PBEsol gives ordered AlAs₀.₂₅Sb₀.₇₅ in P3m1 (uniaxial strain ε = -1.5% along [0001]) an E(ε) − E(0) of 2.096 meV/atom and a uniaxial stress (tension positive) of -1.589 GPa.
PBEsol predicts that ordered Zn₀.₂₅Cd₀.₇₅S₀.₅Te₀.₅ in Cm has a ΘD (elastic) of 198.6 K.
PBEsol gives potassium yttrium cobalt oxide (K₂YCoO₄) in Pm a bulk elastic modulus of 67 GPa.
r2SCAN predicts that Ba3Lu2O7 in I4/mmm (at 3 GPa) (remark: without LO-TO splitting) has a highest-frequency Γ mode without LO–TO splitting of 564 1/cm.
r2SCAN predicts that magnesium scandium selenide (MgSc₂Se₄) in I-42m (at the lattice parameters of MgAl₂Se₄) has a min. optical phonon freq. at Γ (imag. as negative) of 51.31 1/cm, a mean electronic dielectric constant ε∞ of 5.667, an orientationally averaged refractive index in the long-wavelength limit of 2.381 and a birefringence (ne − no) of -0.036.
r2SCAN gives η-Sn₄Au in Ccce ((001) biaxial strain, ε = +1.6%) (remark: without LO-TO splitting) a highest-frequency Γ mode without LO–TO splitting of 130 1/cm.
DD-RSH-CAM predicts that SiN2 in Pa-3 (+1.5% uniaxial strain along [110]) has a calculated E_gap of 7.38 eV.
MACE-MPA-0 (machine-learned potential) gives K₂TeBr₃Cl₃ in Cm (remark: without LO-TO splitting) a highest-frequency Γ mode without LO–TO splitting of 244 1/cm.